Simulation summary

Al2CaS4 [I422] was studied in r²SCAN, where its lattice constant a equals 7.240 Å and its lattice constant c equals 5.879 Å. The point defect Sb_Te in AlGaTeS [P3m1] (1 in 9) was studied in HSE06+D3(BJ) (remark: doubtful: the k-mesh, or the interpolation on it, may be too coarse), where its calculated widest gap near the Fermi level equals 0.749 eV, its net spin moment of the cell equals 1 μB and its largest spin moment on one atom equals 0.220 μB. the (11-20) AlPdSr2 surface [R3m] (8.7 Å film) was studied in r²SCAN, where its mean distance to the nearest neighbour equals 2.800 Å, its distance between the film's outermost nuclei equals 6.690 Å and its shortest distance between two atoms equals 2.420 Å. Within r²SCAN, the (100) GaAu2LaSi surface [P4/nmm] (6.5 Å film) is found to have a work function of 3.87 eV. the (100) Al5W2 surface [P4/mbm] (4.6 Å film) was studied in r²SCAN, where its mean distance to the nearest neighbour equals 2.582 Å, its distance between the film's outermost nuclei equals 4.016 Å and its shortest distance between two atoms equals 2.568 Å. Within r²SCAN, Pt6ScMg8 [R-3] is found to have a density of states within about 0.4 eV of the Fermi level of 0.374 states/eV per atom. Within HSE06, Ga substituting for In (site 2 of 4) in HgIn4P4S [R3m] (1 in 16) is found to have a substitution energy of -0.20 eV. the (101) Sn4In2PdSr2 surface [I4/mmm] (17.0 Å film) was studied in r²SCAN, where its mean distance to the nearest neighbour equals 2.904 Å, its distance between the film's outermost nuclei equals 15.01 Å and its shortest distance between two atoms equals 2.659 Å. The point defect Rh_Ge in pyrite-type GeN2 (1 in 16) was studied in optB86b-vdW (remark: doubtful: the moment doesn't fit the electron count, so bands are partly filled on this k-mesh), where its net spin moment of the cell equals 0.588 μB and its largest spin moment on one atom equals 0.197 μB. the (001) InPdBa surface [C2/m] (11.4 Å film) was studied in PBEsol, where its density of states within about 0.2 eV of the Fermi level equals 0.610 states/eV per atom. Within PBEsol, BaCo2Ga3 [Cmcm] is found to have a lattice constant a of 10.51 Å, a lattice constant b of 7.513 Å and a lattice constant c of 5.214 Å. The point defect V_Ru^{×} (next to 8 Ru, 2 Ta and 2 Ti) in Ru6TaTi [P4/mmm] (32-atom cell) was studied in r²SCAN, where its mean outward shift of the defect site's first shell of neighbours equals -0.026 Å and its largest shift of a host atom equals 0.215 Å. The point defect W_Cu in orthorhombic CuSrO2 (12.5% W) was studied in rVV10, where its density of states within about 0.4 eV of the Fermi level equals 0.202 states/eV per atom. the (11-20) ZnCd3S2Te2 surface [P3m1] (4.3 Å film) was studied in HSE06, where its calculated band gap equals 3.27 eV. The (11-20) surface of HfZrB4 [P6/mmm] (4.7 Å film) was studied in HSE06, where its density of states within about 0.2 eV of the Fermi level equals 0.293 states/eV per atom. CuRaB2O5 [C2] was studied in GAM, where its largest spin moment on one atom equals 0.549 μB.